First-principles data

HSE06 predicts that TcUC$_{2}$ [Pnma, orthorhombic] has a density of electronic states g(E) within roughly 0.4 eV on either side of the Fermi level of 0.719 states/eV per atom.
r²SCAN predicts that Ni$_{9}$MgGe$_{2}$ [P4/mmm, tetragonal] has a length of lattice vector a of 3.560 angstrom and a c of 10.66 angstrom.
PET-MAD-S 1.6 (machine-learned potential) predicts that IrAsTe [P2$_{1}$/c, monoclinic] has a cell volume per atom of 20.7 Å^3/atom.
TASK gives HgSbTeI [Cm, monoclinic] a hole effective mass (harmonic mean over directions) of 0.383 m₀.